DFT results

Q: What does r2SCAN meta-GGA give for the (301) surface of cubic La4Pt6O19 (I23)?
A: The surface energy per unit area is 1.62 J/m².

Q: What does r2SCAN+rVV10 give for the (11-1) surface of Cs3BAs2 (C2/c)?
A: The ionization potential is 2.84 eV.